First-principles data

Q: What does G₀W₀@r2SCAN give for spinel cadmium thioaluminate?
A: The electron energy at the onset of rapid impact ionization from G0W0 is 7.8 eV, the G0W0 electron lifetime at 15 eV above the CBM is 0.73 fs and the calculated G0W0 band gap used for the impact ionization rates is 4.12 eV.
As measured, CdAl2S4 (tetragonal, I-4) has a band gap of 4.2 eV (approximate).